## gaseous Re(NMe2), name: (dimethylamido)rhenium
ωB97M-V//ωB97X-D3(BJ) results
Re 5d share of the extra electron's orbital in the relaxed anion: 33 %
Re 6s share of the extra electron's orbital in the relaxed anion: 21 %
N 2p share of the extra electron's orbital in the relaxed anion: 12 %
N 2s share of the extra electron's orbital in the relaxed anion: 6 %
share of the extra electron's orbital in the relaxed anion that lies outside the free atoms' occupied shells: 25 %
root-mean-square radius of the extra electron's orbital in the relaxed anion: 2.1 Å

## gaseous ReF3, name: rhenium trifluoride
ωB97M-V//ωB97X-D3(BJ) results
Re 5d share of the extra electron's orbital in the relaxed anion: 50 %
Re 6s share of the extra electron's orbital in the relaxed anion: 47 %
root-mean-square radius of the extra electron's orbital in the relaxed anion: 1.7 Å

## gaseous Re(NH2), name: amidorhenium
ωB97M-V//ωB97X-D3(BJ) results
remark: a structure keeps a stray imaginary mode
Re 5d share of the extra electron's orbital in the relaxed anion: 33 %
Re 6s share of the extra electron's orbital in the relaxed anion: 23 %
N 2p share of the extra electron's orbital in the relaxed anion: 12 %
N 2s share of the extra electron's orbital in the relaxed anion: 6 %
share of the extra electron's orbital in the relaxed anion that lies outside the free atoms' occupied shells: 26 %
root-mean-square radius of the extra electron's orbital in the relaxed anion: 2.1 Å

## gaseous ReOCl2, name: dichlorooxorhenium
ωB97M-V//ωB97X-D3(BJ) results
Re 5d share of the extra electron's orbital in the relaxed anion: 86 %
Cl 3p share of the extra electron's orbital in the relaxed anion: 13 %
root-mean-square radius of the extra electron's orbital in the relaxed anion: 1.4 Å

## gaseous ReCl4, name: rhenium tetrachloride
ωB97M-V//ωB97X-D3(BJ) results
Re 5d share of the extra electron's orbital in the relaxed anion: 62 %
Cl 3p share of the extra electron's orbital in the relaxed anion: 37 %
root-mean-square radius of the extra electron's orbital in the relaxed anion: 1.8 Å

## gaseous ReO(OH), name: hydroxooxorhenium
ωB97M-V//ωB97X-D3(BJ) results
Re 5d share of the extra electron's orbital in the relaxed anion: 99 %
root-mean-square radius of the extra electron's orbital in the relaxed anion: 1.2 Å